Simulation summary

the reaction Cu(P(CH3)3)(Cp)* → Cu(Cp)* + P(CH3)3* on Al-terminated θ-CuAl2(001) precovered with 2.7 CH3CH(CH2)CH3 per nm² (1.83 nm² cell) was studied in optB88-vdW//rev-vdW-DF2 (remark: the same calculation in rev-vdW-DF2 missed its lab check on clean surfaces' barriers; the surface itself rearranges; a bond is so stretched that an adsorbate may be little more than its pieces; the layer rearranges into a higher form than its reference, and a lower one may exist; the search may have missed a lower arrangement of the layer), where its activation barrier from the adsorbed reactant equals 0.37 eV.